First-principles data

Q: What does r²SCAN give for tetragonal BaFe$_{2}$P$_{2}$ in I4/mmm (remark: In frozen waves, with the same functional and other k-points, the mode nearest to the one at 169 cm⁻¹ lies at 196, so that frequency is doubtful)?
A: The highest mode slope is 7.1 cm-1/GPa, the highest mode Gruneisen parameter is 1.28, the least Gruneisen parameter of modes from 50 cm-1 is 0.51 and the bulk modulus is 63 GPa.

Q: What does r²SCAN give for monoclinic FO$_{4}$Sb$_{3}$ in P2$_{1}$/c (remark: without LO-TO splitting)?
A: The highest zone-center phonon is 745 cm⁻¹.

Task: estimate the r²SCAN result for FeB-type BMn.
Answer: thermal pressure at 300 K (a) 5.2 MPa/K, thermal pressure at 300 K (b) 5.2 MPa/K and thermal pressure at 300 K (c) 5.7 MPa/K

Q: What does r²SCAN+U give for Sr2MnTaO6 in P21/c (at 300 K)?
A: The frequency below which heat is carried (50%) is 68 cm-1 and the frequency below which heat is carried (90%) is 312 cm-1.

Q: What does r²SCAN and r²SCAN+rVV10 give for tetragonal Ga$_{2}$MgTe$_{4}$ in I$\bar{4}$2m (remark: signs depend on the cell's orientation)?
A: The Pockels coefficient (r63) is 3.81 pm/V and the Pockels coefficient (r41) is 3.37 pm/V.

Task: estimate the r²SCAN result for tetragonal MgO$_{6}$RuSb in P4$_{2}$nm (absolute temperature 300 K).
Answer: median free path (heat carriers) 100 nm, median speed (heat carriers) 3.9 km/s and median lifetime (heat carriers) 23 ps

Task: estimate the r²SCAN result for monoclinic BeF$_{6}$HoK in P2$_{1}$/m (absolute temperature 300 K).
Answer: frequency below which heat is carried (50%) 57 cm-1 and frequency below which heat is carried (90%) 316 cm-1

Q: What does r²SCAN give for double perovskite HoO$_{6}$RuSr$_{2}$ (absolute temperature 600 K)?
A: The cubic forces at classical thermal displacements percent of harmonic is 21, the four phonon percent of heat carrying phonons scattering is 17 and the tunnelling percent of conductivity is 30.

Q: What does r²SCAN+rVV10 give for orthorhombic CsI$_{5}$K$_{4}$ in Immm?
A: The mean phonon frequency (Cs) is 61 cm-1, the mean phonon frequency (K) is 98 cm-1 and the mean phonon frequency (I) is 54 cm-1.

Q: What does r²SCAN + SOC give for electron transport in orthorhombic AuBaSe$_{3}$Y in Cmcm?
A: The Seebeck coefficient at 900 K (doping 1e+18 per cm³) is -659 μV/K, the Seebeck coefficient at 900 K (doping 1e+19 per cm³) is -461 μV/K, the Seebeck coefficient at 900 K (doping 1e+20 per cm³) is -267 μV/K and the Seebeck coefficient at 900 K (doping 1e+21 per cm³) is -97 μV/K.

Q: What does r²SCAN+U give for rhombohedral Fe$_{4}$NiO$_{8}$Zn in R3m (absolute temperature 300 K)?
A: The lattice thermal conductivity within one 100 nm grain (a) is 4.3 W/(m K), the lattice thermal conductivity within one 100 nm grain (b) is 4.3 W/(m K) and the lattice thermal conductivity within one 100 nm grain (c) is 3.3 W/(m K).

Q: What does r²SCAN give for ZnF3 in R-3c (at 300 K)?
A: The cubic forces at classical thermal displacements percent of harmonic is 26, the four phonon percent of heat carrying phonons scattering is 7 and the tunnelling percent of conductivity is 8.